Calculated properties

Within PBEsol, rock salt hafnium mononitride is found to have an elastic tensor component C$_{44}$ of 126.6 GPa, a Poisson's ratio (Hill) of 0.254, a polycrystalline P-wave velocity of 6.087 km s⁻¹, a transverse acoustic velocity v$_{T}$ in polycrystalline form of 3.498 km s⁻¹ and a Debye temperature derived from elastic moduli of 514.3 K. Measurements on it find a C44 of 150 GPa (rock salt), a Poisson's ratio of 0.25 (cubic) and a Debye temperature of 421 K (calorimetric).